* α-cristobalite SiO2(101) with 4.9 single silanols per nm², C atom (in C4H14N3Sn; bonded to 3 H and N; one of 4 alike) of the adsorbed product of the step O-Sn(NMe2)3* + NH3 → O-Sn(NH2)(NMe2)2* + HNMe2 (earlier: Sn(NMe2)4 binds at O-H and loses NMe2 as HNMe2), coverage 0.61 per nm²: HSE06 ΔSCF on r2SCAN+rVV10 geometries (remark: its lab check passed, but had no case like this; the product may have lower forms) C 1s XPS peak position on a binding-energy scale zeroed at the adsorbate-free surface's vacuum level and calibrated with one measured line 291.37 eV